Computed values

| formula | system | functional | Bader charge on the reacting Ru atom in the transition state [e] | Bader charge on the reacting Al atom in the transition state [e] | Bader charge on the reacting C atom in the transition state [e] |
|---|---|---|---|---|---|
| clean ruthenium (0001) surface | reaction AlEt3 → AlEt2* + Et* (AlEt3 = triethylaluminium) at a full inhibitor layer of (dimethylamino)trimethylsilane (bound by SiMe3(NMe2) → SiC5H14N* + ½ H2; 1.9 per nm²), less one molecule per cell,, 1.57 nm² supercell | r2SCAN+rVV10 | 0.07 | 2.07 | -0.24 |